Simulation summary

Compound	Space group	System	Theory	Result
wurtzite AlN	P63mc	O on N's site, charge +1	DFT (PBEsol)	nearest-neighbor O–Al distance (3 Al atoms) 1.96 Å; force constant k of the O–Al stretch (3 nearest Al atoms) 2.6 eV/Å²; d(O–Al) for the 4th nearest Al atom 1.97 Å; O–Al stretching force constant for the 4th nearest Al atom 1.9 eV/Å²
aluminum arsenide	-	O at the As position, q = +1, O displaced from the lattice site after relaxation	r2SCAN meta-GGA	O–Al distance for the 3 nearest Al atoms among the neighbors of O and of its initial site 1.93 Å; spring constant for stretching between oxygen and each of the 3 closest aluminum atoms adjacent to it or to its initial position 3.5 eV/Å²; 4th shortest O···Al contact distance among Al atoms adjacent to O or to its initial position 3.63 Å; stretching constant k(O–Al) for the 4th nearest Al among atoms neighboring O or its starting site -0.5 eV/Å²